LaNd3Al4O12 [R32]
functional: DFT-r2SCAN
ab-plane hole mass: 2.0 m_0
hole mass parallel to the c-axis: 1.8 m_0

SrMg5Zn2 [Immm]
functional: DFT-r2SCAN
absolute value of the nuclear quadrupole coupling constant of zinc: 4.31 MHz
maximum zinc nuclear quadrupole resonance (NQR) frequency: 1.27 MHz